Calculated properties

crystal	space group	theory	bulk modulus B_0 [GPa]
orthorhombic GaIn2Ca3	#65	HSE06 hybrid DFT	36